DFT results

DFT-PBE predicts that CaFeGa4 [Pmma] has an atomic volume of 17.9 Å³/atom.
DFT-PBE gives TaPtS2Se2 [P-3m1] (+1% biaxial strain in the (0001) plane, other dimensions held) a DOS within ~0.2 eV of E_F of 0.345 states/eV per atom.
PET-OMat-S (machine-learned potential) predicts that CoPt₂Cu₂ [R3m] (under uniaxial strain of +1.5% in the [112̄0] direction) has an elastic strain energy of 2.054 meV atom⁻¹ and a uniaxial stress σ (positive in tension) of 3.180 GPa.
PET-MAD-S 1.6 (machine-learned potential) predicts that Y₃Sc₂GaN₆ [Cm] (remark: without LO-TO splitting) has a highest phonon wavenumber at q = 0 (without LO–TO splitting) of 637 1/cm.
DFT-r2SCAN gives LiMgCr₃O₇ [P2₁/m] a maximum site-projected spin moment of 2.710 μB.
HSE06@PBE gives AsSbSTe2 [R3m] a calculated E_g^dir of 0.425 eV.
DFT (LDA) gives Ga4Al2SbPAs4 [C2] (+2% biaxial strain in the (001) plane) an effective mass of electrons of 0.04 m_e.
MACE-MPA-0 (machine-learned potential) gives PbHg₅Se₆ [P3m1] an atomic volume of 32.6 Å³/atom.